Computed values

Au (111) surface, no adsorbates, etch step Cl2(g) → Cl (on 2 Au) + Cl (on 3 Au) (Cl2 breaking its Cl-Cl bond), A = 1.16 nm² per surface cell by r²SCAN+rVV10 (remark: a structure isn't fully relaxed) → Bader charge of the reacting Au at the TS 0.05 e